At the HSE06 hybrid DFT level, Hf2Nb2C3N (space group Pmmm) shows a calculated band gap of 0.0 eV. According to vdW-DF2, BeZnB (space group F-43m) has a density of states within about 0.2 eV of the Fermi level of 0.292 states/eV per atom, a mean Fermi velocity of 9.343 10⁵ m/s, a shear modulus (Hill average) of 68.97 GPa, a Young's modulus (Hill average) of 173.0 GPa, an elastic constant C11 of 223.1 GPa and an elastic constant C12 of 64.61 GPa. At the HSE06 hybrid DFT level, Zn4Hf3SnO12 (space group P-1, #2) shows a calculated band gap of 4.3 eV. At the DFT (PBEsol) level, CaTiIrIn (space group F-43m, #216) (remark: doubtful) shows a hole mass (harmonic mean over directions) of 1.131 m_e.